* NiFe4Ti5 (space group P4/mmm): r²SCAN titanium 3d density of states at the Fermi energy per eV per titanium atom 0.39, iron 3d density of states at the Fermi energy per eV per iron atom 0.38, nickel 3d density of states at the Fermi energy per eV per nickel atom 0.47